orthorhombic ordered MgSe0.125Te0.875 (Fmm2), +0.75% biaxial strain parallel to (100) by TASK -> m_h* (harmonic average over directions) 0.778 m_0
MgZrIrCo (P-43m) by MACE-MPA-0 (machine-learned potential) -> isotropic aggregate V_S 2.432 km/s, Debye temperature from elastic wave velocities 319.9 K